Calculated properties

interstitial H in amorphous In-Sn-Zn oxide (In:Sn:Zn = 1:1:1), Fermi level at the conduction band minimum, against ½H2; hybrid DFT (HSE06) (remark: a learned potential made the glass; the activation energy is too high, to judge by measurements on In-Ga-Zn oxides); sample-to-sample σ of the lowest-site formation energy plus long-range migration barrier, q = +1 0.11 eV